Calculated properties

With r2SCAN ΔSCF on r2SCAN+rVV10 geometries, we obtain for a surface Ru atom (bonded to 6 Al and 4 Ru, and to C of the adsorbate; 0.1 Å above the adsorbate-free surface's top heavy atom; one of 2 alike) beside reacted Mo(CO)6 (split into C5MoO5 (on Al and Ru) and CO (on Al and Ru)) on pristine RuAl(110) (surface coverage 1.00 nm⁻²) (remark: its lab check passed, but had no case like this; other products may be lower) a Ru 3d5/2 CLS relative to the substrate component of 0.04 eV, an initial-state part of BE(Ru 3d5/2) − BE(substrate Ru 3d5/2) of 0.04 eV and a final-state contribution to the Ru 3d5/2 core-level shift relative to the substrate peak of 0.00 eV. Calculations on a Ru atom (in C8H10O2Ru; bonded to 6 C, and to Pt of the surface) of the adsorbed product of the step Ru(dmbd)(CO)3 → Ru(dmbd)(CO)2* + CO* (dmbd = 2,3-dimethylbutadiene) on bare (111)-oriented platinum surface (surface coverage 0.94 nm⁻²) with RPBE ΔSCF on r2SCAN+rVV10 geometries (remark: not checked against measurements; the program warned about the relaxation's electronic state; the product may have lower forms; less sure for a transition metal in a compound) yield a core-level Ru 3d5/2 binding-energy shift (relative to Ru bonded to 7 C in gaseous Ru(dmbd)(CO)3, after adding the adsorbate-free surface's work function) of -1.46 eV.